Simulation summary

BaCaAs2 [No. 187] was studied in SevenNet-0 (machine-learned potential), where its formation energy from the elements equals -1.13 eV/atom. Within HSE06, Al4AuCu [I422] (on the lattice of Mg4AuCu) (remark: without LO-TO splitting) is found to have a maximum zone-center phonon frequency (no LO-TO splitting) of 195 1/cm. Within PET-OMat-S (machine-learned potential), BaZnIn2Ge [Imm2] is found to have a formation energy from the elements of -0.33 eV/atom. Within PBEsol, LiNbO3-type zinc metastannate [No. 161] (+3% (11-20) biaxial strain) (remark: doubtful) is found to have an average high-frequency dielectric constant of 5.171 and a long-wavelength refractive index n∞ averaged over polarisation directions of 2.274. B2Al4P5As [No. 156] (+1.5% (0001) biaxial strain) was studied in r²SCAN (remark: without LO-TO splitting), where its maximum zone-center phonon frequency (no LO-TO splitting) equals 712 1/cm. Experimentally, unstrained SiC (2H, P63mc) has a band gap of 3.3 eV. 2H-SiC [P63mc] (-1.5% biaxial strain in the (11-20) plane) was studied in HSE06, where its calculated VBM–CBM gap equals 3.13 eV. Sc2TiO [No. 194] (cell parameters taken from Sc2ZrO) was studied in PBEsol+U, where its electronic density of states near the Fermi level (within about 0.2 eV) equals 0.903 states/eV per atom. Si2S3O [No. 5] was studied in r²SCAN, where its bulk modulus B equals 33 GPa.